First-principles data

- aqueous cleavage of the Si-O bond of SiF2-O in the ring SiF2O(SiH2O)3 (a cluster model of SiO2) by water, pure water, 3 explicit water molecules added, via the associative pathway: LC-ωPBE-D3(BJ)/SMD//B3LYP-D4 (remark: this method missed its lab check) Gibbs energy barrier at 25 °C (largest rise from the reactants or any minimum reached first) 43.6 kJ/mol, log10 of the Eyring rate per bond in s⁻¹ (25 °C, in pure water) 5.1
- aqueous oxidation of the Si-Si bond of Si(OH)3-SiH2BH3⁻ (a cluster model of boron-doped silicon) by peracetic acid, +3 explicit H2O, 1 M etchant, 1-step oxidation: LC-ωPBE-D3(BJ)/SMD//B3LYP-D4 (remark: this method missed its lab check) Gibbs energy barrier at 25 °C (largest rise from the reactants or any minimum reached first) 117.5 kJ/mol, log10 of the Eyring rate per bond in s⁻¹ (25 °C, 1 mol/L of etchant) -7.8
- Si–N bond cleavage by F⁻ in the silicon nitride cluster model Si(OH)3-N(SiH3)2 in aqueous solution, 3 extra explicit H2O, [etchant] = 1 M, associative pathway: DLPNO-CCSD(T)/CBS//B3LYP-D4 plus ωB97M-V/SMD solvation (remark: this method missed its lab check; ωB97M-V's Si-N barriers are far below those from measured etch rates) Gibbs energy barrier at 25 °C (largest rise from the reactants or any minimum reached first) 86.2 kJ/mol, log10 of the Eyring rate per bond in s⁻¹ (25 °C, 1 mol/L of etchant) -2.3
- aqueous cleavage of the Ge-Ge bond of Ge(OH)2-Ge on an edge of a ten-atom cage cut from germanium and capped with H, as on a (100) face (a cluster model of germanium) by HF, 3 extra explicit H2O, [etchant] = 1 M, associative pathway: ωB97M-V/SMD//B3LYP-D4 (remark: this method missed its lab check; ωB97M-V's barriers for Ge and SiGe are far above those from measured etch rates) Gibbs energy barrier at 25 °C (largest rise from the reactants or any minimum reached first) 122.1 kJ/mol, log10 of the Eyring rate per bond in s⁻¹ (25 °C, 1 mol/L of etchant) -8.6, log10 of the second-order Eyring rate constant per bond in L mol⁻¹ s⁻¹ (25 °C, dilute limit) -8.6